The reaction RuEt(CO)2* + H2 → RuH(CO)2* + C2H6 on methylated amorphous SiO2 (a model of SiOCH), with 2.8 Si-CH3 and 1.4 OH per nm², carrying the product of O-H* + RuCpEt(CO)2 → O-RuEt(CO)2* + CpH (1.45 nm² cell, gas at 10 Pa) was studied in transition-state theory on rev-vdW-DF2//r2SCAN+rVV10 (remark: not checked against measurements; one patch of a glass that a learned potential made; the adsorbed molecule has a nearly broken bond; the slab may have a lower form), where its log10 of the net rate per site in s⁻¹, ignoring competing reactions (150 °C) equals 0.2, its log10 of the net rate per site in s⁻¹, ignoring competing reactions (250 °C) equals 0.5, its log10 of the net rate per site in s⁻¹, ignoring competing reactions (350 °C) equals 0.7 and its log10 of the net rate per site in s⁻¹, ignoring competing reactions (450 °C) equals 0.8.
The reaction [C3H7O]* + MoCl5 → Cl* + [C3H7O]MoCl4 at a full inhibitor layer of isopropanol (bound by iPrOH + OH* → C3H7O* + H2O; 3.6 per nm²), less one molecule per cell, on a-Al2O3 (7.2 OH/nm²) (A = 1.11 nm², P = 10 Pa) was studied in transition-state theory on r2SCAN+rVV10 (remark: not checked against measurements; an unconfirmed saddle; one patch of a glass that a learned potential made; the slab has a lower form; with estimated vibrations), where its log10 of the net rate per site in s⁻¹, ignoring competing reactions (250 °C) equals 4.1, its log10 of the net rate per site in s⁻¹, ignoring competing reactions (400 °C) equals 3.2 and its log10 of the net rate per site in s⁻¹, ignoring competing reactions (550 °C) equals 2.3.
Within transition-state theory on HSE06-D3(BJ)//r2SCAN+rVV10, the reaction Hf(NMe2)4 → Hf(NMe2)3* + NMe2* (Hf(NMe2)4 = tetrakis(dimethylamido)hafnium) on adsorbate-free amorphous HfO2 (A = 1.19 nm², P = 10 Pa) (remark: r2SCAN+rVV10 missed its lab check on sticking probabilities; one patch of a glass that a learned potential made; other bonds change too; the adsorbed molecule has a nearly broken bond) is found to have a log10 of the net rate per site in s⁻¹, ignoring competing reactions (150 °C) of 4.1, a log10 of the net rate per site in s⁻¹, ignoring competing reactions (250 °C) of 4.1, a log10 of the net rate per site in s⁻¹, ignoring competing reactions (350 °C) of 4.0 and a log10 of the net rate per site in s⁻¹, ignoring competing reactions (450 °C) of 4.0.
Within transition-state theory on optB88-vdW//r2SCAN+rVV10, the reaction Hf(NMe2)4 → C8H23HfN4* + H* (by C-H scission; Hf(NMe2)4 = tetrakis(dimethylamido)hafnium) at a full inhibitor layer of aniline (bound by aniline → C6H6N* + ½ H2; 2.6 per nm²), less one molecule per cell, on bare (110) face of molybdenum (A = 1.54 nm², P = 10 Pa) (remark: not checked against measurements; assumes that the H is carried off; with estimated vibrations) is found to have a log10 of the net rate per site in s⁻¹, ignoring competing reactions (150 °C) of 1.8, a log10 of the net rate per site in s⁻¹, ignoring competing reactions (250 °C) of 0.2 and a log10 of the net rate per site in s⁻¹, ignoring competing reactions (350 °C) of -0.8.
The reaction Mo(CO)6 → MoC6O6(NH2)* (in which the surface's Si-N bond parts, with what it took from the surface in brackets) at a full inhibitor layer of 1,2,4-triazole (bound by triazole + NH2* → C2H2N3* + NH3; 3.4 per nm²) on amorphous Si3N4 with 4.3 NH2 and 4.3 NH per nm² (1.16 nm² cell, gas at 10 Pa) was studied in transition-state theory on r2SCAN+rVV10 (remark: not checked against measurements; its edge-sharing tetrahedra may be unusually reactive; one patch of a glass that a learned potential made; the slab has a lower form; with estimated vibrations), where its log10 of the net rate per site in s⁻¹, ignoring competing reactions (150 °C) equals -16.5, its log10 of the net rate per site in s⁻¹, ignoring competing reactions (250 °C) equals -13.4 and its log10 of the net rate per site in s⁻¹, ignoring competing reactions (350 °C) equals -11.3.
The reaction [C5H4N]* + Mo(PhEt)2 → [C5H4N]Mo(PhEt)* + PhEt (Mo(PhEt)2 = bis(ethylbenzene)molybdenum) at a full inhibitor layer of pyridine (bound by pyridine → C5H4N* + ½ H2; 4.5 per nm²), less one molecule per cell, on clean (100) surface of TiN (A = 1.78 nm², P = 10 Pa) was studied in transition-state theory on r2SCAN+rVV10 (remark: not checked against measurements; a spectator ligand has slipped on or left its metal; a structure isn't fully relaxed; from a constrained structure, not a true saddle; with estimated vibrations), where its log10 of the net rate per site in s⁻¹, ignoring competing reactions (150 °C) equals -24.4, its log10 of the net rate per site in s⁻¹, ignoring competing reactions (250 °C) equals -20.1 and its log10 of the net rate per site in s⁻¹, ignoring competing reactions (350 °C) equals -17.2.
Within transition-state theory on r2SCAN+rVV10, the reaction [CH3S]* + HfCl4 → Cl* + [CH3S]HfCl3 at a full inhibitor layer of methanethiol (bound by MeSH → CH3S* + ½ H2; 8.1 per nm²) on bare (110) face of tungsten (A = 1.48 nm², P = 10 Pa) (remark: not checked against measurements; from a constrained structure, not a true saddle; the final products' energy is unknown; with estimated vibrations) is found to have a log10 of the net rate per site in s⁻¹, ignoring competing reactions (150 °C) of -19.1, a log10 of the net rate per site in s⁻¹, ignoring competing reactions (250 °C) of -15.8 and a log10 of the net rate per site in s⁻¹, ignoring competing reactions (350 °C) of -13.4.
Within transition-state theory on rev-vdW-DF2//r2SCAN+rVV10, the reaction Hf(OtBu)4 → C16H35HfO4* + H* (by C-H scission; Hf(OtBu)4 = tetrakis(tert-butoxo)hafnium) at a full inhibitor layer of butanal (bound by butanal → C4H7O* + ½ H2; 3.8 per nm²) on bare Ru(0001) (1.57 nm² cell, gas at 10 Pa) (remark: not checked against measurements; assumes that the H is carried off; the inhibitors move aside, over an unknown barrier; with estimated vibrations) is found to have a log10 of the net rate per site in s⁻¹, ignoring competing reactions (150 °C) of -15.4, a log10 of the net rate per site in s⁻¹, ignoring competing reactions (250 °C) of -13.5 and a log10 of the net rate per site in s⁻¹, ignoring competing reactions (350 °C) of -12.3.
Within transition-state theory on rev-vdW-DF2//r2SCAN+rVV10, the reaction benzaldehyde → C7H5O* + H* (by C-H scission) on bare (111) face of copper (A = 0.88 nm², P = 10 Pa) (remark: this method missed its lab check on sticking probabilities; assumes that the H is carried off) is found to have a log10 of the net rate per site in s⁻¹, ignoring competing reactions (150 °C) of -2.9, a log10 of the net rate per site in s⁻¹, ignoring competing reactions (250 °C) of -2.3, a log10 of the net rate per site in s⁻¹, ignoring competing reactions (350 °C) of -1.9 and a log10 of the net rate per site in s⁻¹, ignoring competing reactions (450 °C) of -1.5.
The reaction C4H9S* → C4H8 + S* + H* at a full inhibitor layer of butanethiol (bound by BuSH + OH* → C4H9S* + H2O; 3.1 per nm²) on a-Ta2O5 (4.7 OH/nm²) (in-plane cell area 1.27 nm²) was studied in transition-state theory on optB88-vdW//r2SCAN+rVV10 (remark: r2SCAN+rVV10 missed its lab check on layers' densities and losses; one patch of a glass that a learned potential made; the slab has a lower form), where its log10 of the net rate per site in s⁻¹, ignoring competing reactions (150 °C) equals -7.1, its log10 of the net rate per site in s⁻¹, ignoring competing reactions (250 °C) equals -3.2, its log10 of the net rate per site in s⁻¹, ignoring competing reactions (350 °C) equals -0.6 and its log10 of the net rate per site in s⁻¹, ignoring competing reactions (450 °C) equals 1.3.